Calculated properties

[rev-vdW-DF2] PbCr2SnO6 in P4mm: heat of formation = -1.71 eV atom⁻¹
[r2SCAN meta-GGA] ordered CdSe0.2Te0.8 in Imm2: heat of formation = -0.60 eV atom⁻¹
[PET-MAD-S 1.6 (machine-learned potential)] ordered PbS0.25Se0.25Te0.5 in P2/m: heat of formation = -0.59 eV atom⁻¹
[r²SCAN+SOC] HfV3Nb2N6 in P3m1 (remark: doubtful: it includes the strain energy of another functional's geometry): heat of formation = -1.21 eV atom⁻¹
[DFT (PBEsol)] ordered Sc0.25Al0.75N in Pm: heat of formation = -1.52 eV atom⁻¹
[PET-OMat-S (machine-learned potential)] AuCuSnBi in P3m1: heat of formation = -0.04 eV atom⁻¹
[MACE-MPA-0 (machine-learned potential)] ordered Cd0.5Zn0.5S0.75Se0.25 in P3m1: heat of formation = -0.69 eV atom⁻¹
[PET-OMAD-S (machine-learned potential)] ordered SnPtS3.5Se0.5 in Cm: heat of formation = -0.44 eV atom⁻¹
[SevenNet-0 (machine-learned potential)] In2AlAsSb2 in Cm: heat of formation = -0.20 eV atom⁻¹
[DFT-LDA] Cu2Al2HfSnO8 in Imm2 (remark: doubtful: it includes the strain energy of another functional's geometry): heat of formation = -2.43 eV atom⁻¹
[PET-OMat-S (machine-learned potential)] CrZrCN in R3m (remark: not the ground state): heat of formation = -0.72 eV atom⁻¹
[MACE-MPA-0 (machine-learned potential)] Pb2NbSnO6 in Pmm2: heat of formation = -1.84 eV atom⁻¹
[r2SCAN meta-GGA] CuAc4HgGe2 in R-3m: heat of formation = -0.49 eV atom⁻¹
[DFT-LDA] Sn2AsBr in Amm2: heat of formation = -0.27 eV atom⁻¹
[r2SCAN meta-GGA] ordered Hf0.5Ti0.5N in P4/mmm: heat of formation = -1.96 eV atom⁻¹
[DFT-LDA] Sn2NF4I in Pmmm: heat of formation = -1.04 eV atom⁻¹
[DFT-LDA] ordered In0.5Ga1.5O3 in Pc (remark: doubtful: it includes the strain energy of another functional's geometry): heat of formation = -2.00 eV atom⁻¹
[revTPSS] ZrMoN2 in P-3m1 (remark: doubtful: it includes the strain energy of another functional's geometry): heat of formation = -0.89 eV atom⁻¹
[LAK] CaLa2CrO6 in R-3 (remark: doubtful: it includes the strain energy of another functional's geometry): heat of formation = -3.21 eV atom⁻¹
[DFT (PBEsol)] LaIn6 in P4/nbm: heat of formation = -0.27 eV atom⁻¹
[DFT (PBE)] NiCuSnBi in P3m1: heat of formation = -0.05 eV atom⁻¹
[MS2] YLuSi2O7 in C2 (remark: doubtful: it includes the strain energy of another functional's geometry): heat of formation = -3.21 eV atom⁻¹
[PET-MAD-S 1.6 (machine-learned potential)] NbTaC2 in P4/mmm: heat of formation = -0.72 eV atom⁻¹
[DFT-LDA] Zr4AlInN2 in P-6m2: heat of formation = -1.39 eV atom⁻¹
[DFT (PBEsol)] ordered Cd0.25Zn0.75S0.5Te0.5 in Amm2, Ima2 atomic arrangement: heat of formation = -0.51 eV atom⁻¹
[DFT (PBE)] spinel ZnGa2O4 in Fd-3m: heat of formation = -1.75 eV atom⁻¹
[r2SCAN meta-GGA] ordered NaGa0.5Al0.5O2 in Pc (remark: doubtful: it includes the strain energy of another functional's geometry): heat of formation = -2.48 eV atom⁻¹
[RPBE] monoclinic titanium(II) oxide (remark: doubtful: it includes the strain energy of another functional's geometry): heat of formation = -2.30 eV atom⁻¹ [experiment: formation enthalpy = -542.7 kJ/mol (monoclinic, 298 K)]
[DFT-LDA] Ta4GeC3 in P-43m: heat of formation = 0.18 eV atom⁻¹
[DFT (PBEsol)] ordered Mg0.5Zn0.5GeSb2 in I-4: heat of formation = 0.01 eV atom⁻¹
[DFT (PBEsol)] Mo4N3 in I4/mmm: heat of formation = -0.38 eV atom⁻¹
[revTPSS] Li2ZrTeO6 in R3 (remark: doubtful: it includes the strain energy of another functional's geometry): heat of formation = -2.15 eV atom⁻¹